DFT results

* ScInN2 (space group P4/mmm), -2% uniaxial strain along [110]: PW91 lowest Γ-point phonon frequency excluding acoustic modes (imaginary reported as negative) 131.7 cm⁻¹
* CsKCl₂ (space group R3̄m), at 6 gigapascals: PBEsol computed minimum direct energy gap 5.180 eV
* Sc₃PbC (space group Pm3̄m), (001) in-plane biaxial strain of +1.5%: PET-MAD-S 1.6 (machine-learned potential) volume 19.3 Å³/atom
* MoSn₃S₈ (space group R3̄m): PBE ΔEf -0.37 eV/atom